Computed values

Nb3CuPb (001) surface [P4/nmm] by r²SCAN → work function φ 4.2 eV